Simulation summary

Within r2SCAN+rVV10, HF/GaAs(100)-(2×2), As dimers with one H apiece (molecularly adsorbed at 0.78 per nm²) is found to have a d$_{min}$(H_ads···As_surf), nonbonded of 2.41 Å and a maximum change in F–H bond length upon adsorption of 0.017 Å.